zincblende mercury(II) selenide, (110) surface plane, 17.4 Å film by r²SCAN => surface energy γ 0.18 J/m2